Computed values

crystal & space group & case & theory & surface formation energy [J m⁻²] \\
\hline
BaGaAl & P4/nmm & (100) surface, 4.4 Å film & r2SCAN meta-GGA & 0.71 \\